octafluorocyclobutane adsorbed on bare Ti(0001), coverage 0.84 per nm², intact; r²SCAN+rVV10 (remark: this method missed its lab check; the slab's magnetism is unchecked; the slab's magnetism is probably much exaggerated; at best metastable, as a reacted form is lower in r2SCAN+rVV10); adsorption energy (negative if bound) -0.31 eV
cyclo-CHCHCHCHCHCHCHCH adsorption structure on Cu(111); r²SCAN+rVV10//rev-vdW-DF2 (remark: the same calculation in rev-vdW-DF2 missed its lab check); adsorption energy (negative if bound) -2.54 eV; formation energy (against CH4(g) and H2(g)) 9.36 eV
AlEt3 adsorbed on bare cubic TaN(100), distorted, coverage 0.65 per nm², intact; vdW-DF2 (remark: the same calculation in r2SCAN+rVV10 missed its lab check; the thin slab distorts; counts from the monomer, though the vapour can be largely dimers; the surface is metastable, as it has a lower form); adsorption energy (negative if bound) -1.59 eV
HNEtMe adsorbed on hydroxylated α-Al2O3(0001), with 15.3 bridging OH per nm², coverage 0.73 per nm², intact; ωB97M-V//r²SCAN+rVV10 (remark: not checked against measurements); adsorption energy (negative if bound) -0.71 eV
WCl6 on α-quartz SiO2(0001) with 9.7 geminal silanols per nm², coverage 0.70 per nm², intact; r²SCAN+rVV10 (remark: this method missed its lab check); adsorption energy (negative if bound) -0.44 eV
atomic Cl adsorbed on Mo(110), with half a layer of O in threefold hollows (2×1), coverage 0.89 per nm²; rev-vdW-DF2 (remark: not checked against measurements); adsorption energy (negative if bound) -3.83 eV; adsorption energy (against half a free Cl2 molecule) -2.41 eV
Hf(OMe)4 adsorbed on Ru(0001), with a quarter layer of O in hcp hollows (2×2), coverage 0.99 per nm², intact; r²SCAN+rVV10 (remark: not checked against measurements; counts from the monomer, though the vapour can be largely dimers); adsorption energy (negative if bound) -2.90 eV
SiH4 adsorbed on a bare ZrN(100) slab, coverage 0.73 per nm², intact; rev-vdW-DF2 (remark: the same calculation in r2SCAN+rVV10 missed its lab check); adsorption energy (negative if bound) -0.96 eV
AlMe3 adsorbed on hydroxylated rutile SnO2(110), with 4.7 terminal OH and 4.7 bridging OH per nm², coverage 0.78 per nm², intact; rev-vdW-DF2//r²SCAN+rVV10 (remark: not checked against measurements; depends on the slab's thickness; counts from the monomer, though the vapour can be largely dimers; at best metastable, as a reacted form is lower in r2SCAN+rVV10); adsorption energy (negative if bound) -1.05 eV
CH3CCH adsorbed on the Al-terminated θ-CuAl2(001) surface; r²SCAN+rVV10//rev-vdW-DF2 (remark: the same calculation in rev-vdW-DF2 missed its lab check); adsorption energy (negative if bound) -2.45 eV; formation energy (against CH4(g) and H2(g)) 2.86 eV
H2S adsorbate on the (110) face of fluorinated rutile GeO2, 5.6 terminal F/nm² and 5.6 bridging F/nm², coverage 0.93 per nm², intact; rev-vdW-DF2//r²SCAN+rVV10 (remark: not checked against measurements; depends on the slab's thickness); adsorption energy (negative if bound) -0.36 eV
BF3 adsorbed on hydroxylated anatase TiO2(001), with 4.7 terminal OH per nm², coverage 0.78 per nm², intact; RPBE-D3//r²SCAN+rVV10 (remark: not checked against measurements; the real surface's reconstruction is left out); adsorption energy (negative if bound) -0.69 eV
acetone adsorbed on TiN(111), with a full layer of O in the places of the next N, and H on one O in three, coverage 1.08 per nm², intact; rev-vdW-DF2 (remark: not checked against measurements; an idealized termination); adsorption energy (negative if bound) -0.62 eV
HBr on Si(100)-(2×1) bearing an OH–H pair on every dimer in the same-side (non-alternating) arrangement along the row, coverage 0.85 per nm², intact; RPA@PBEsol//r²SCAN+rVV10 (remark: not checked against measurements; at best metastable, as a reacted form is lower in r2SCAN+rVV10); adsorption energy (negative if bound) -0.27 eV
SiH2 on clean Co(0001), coverage 1.19 per nm², intact; vdW-DF2 (remark: the same calculation in r2SCAN+rVV10 missed its lab check); adsorption energy (negative if bound) -2.69 eV
InMe3 adsorbed on hydroxylated hexagonal La2O3(0001), with 10.0 OH per nm², coverage 0.83 per nm², intact; HSE06-D3//r²SCAN+rVV10 (remark: not checked against measurements; one of several forms of this termination; the surface is metastable, as it has a lower form; a bond of the surface opens); adsorption energy (negative if bound) -1.75 eV